First-principles data

Formula & Case & Method & Remark & Result \\
\hline
missing O atom at the (010) 180° domain wall of ferroelectric orthorhombic Hf0.5Zr0.5O2 (space group Pca2₁) & with the tetragonal pattern kept and the polar layers in register, cations ordered in planes that alternate along c, at +1% biaxial strain across the polar axis, charge 0, defect at (0.25, 0.75, 0.25) of the non-polar parent's cell, 3-fold O site, one defect per 53 Å² of wall & r²SCAN+rVV10 & not checked against measurements & binding energy to the wall (positive if they attract) 0.071 eV; size of its energy difference between the two domains 0.022 eV \\
missing O atom at the (100) 180° domain wall of ferroelectric orthorhombic HfO2 (space group Pca2₁) & with the tetragonal pattern reversed and the polar layers in register, charge 0, defect at (0.25, 0.75, 0.25) of the non-polar parent's cell, 3-fold O site, one defect per 51 Å² of wall & r²SCAN+rVV10 & not checked against measurements; the wall slides freely from some places & binding energy to the wall (positive if they attract) 0.319 eV \\